DFT results

Calculations on the recoil ejection of SiF3 from the surface of α-cristobalite SiO2(101) with 4.9 F per nm², then modified (O replaced by 2 F: 3.7 per nm²) (kick along the outward normal to the group SiF3 as a whole, which has 1 Si-O bond to the surface and whose Si lies 1.02 Å below the highest atom, 1.63 nm² cell at 0 K, one trajectory after a recoil of 10.96 eV, the departing fragment being the kicked atoms with any ligands that hung on them, less any that have broken away) with r²SCAN molecular dynamics yield a F_restore on the departing fragment, t = 12.14 fs of 5.66 eV/Å, a F_restore on the departing fragment, t = 23.99 fs of 5.95 eV/Å, a F_restore on the departing fragment, t = 40.5 fs of 6.21 eV/Å, a F_restore on the departing fragment, t = 67.09 fs of 0.30 eV/Å, a F_restore on the departing fragment, t = 105.9 fs of -0.17 eV/Å and a F_restore on the departing fragment, t = 144.9 fs of 1.97 eV/Å.

With rev-vdW-DF2, we obtain for the band of the symmetric N-C stretch of CH3 bonded to N (one mode per cell) at the reacting site after the step O-H* + SiMe2(NMe2)2 → O-SiMe2(NMe2)* + HNMe2 on hydroxylated monoclinic HfO2(-111), with 2.3 terminal OH and 2.3 bridging OH per nm² (1.3 nm² cell) (remark: not checked against measurements; the product may have lower forms) a per-cell infrared absorption intensity for light polarized normal to the surface of 16 km/mol.